LaGa$_2$ (space group #191) was studied in PW91, where its density of states within about 0.2 eV of the Fermi level equals 0.540 states/eV per atom and its mean Fermi velocity equals 4.662 10⁵ m/s.

Within LDA, a 2D sheet of platinum(II) sulfide is found to have a density of states within about 0.2 eV of the Fermi level of 0.547 states/eV per atom.

Within LDA, TiPtTe$_4$ (space group #10) is found to have a density of states within about 0.2 eV of the Fermi level of 0.621 states/eV per atom and a largest spin moment on one atom of 0.000 μB.

Within vdW-DF-cx, Sn$_3$PbSi (space group #160) is found to have a density of states within about 0.2 eV of the Fermi level of 0.149 states/eV per atom.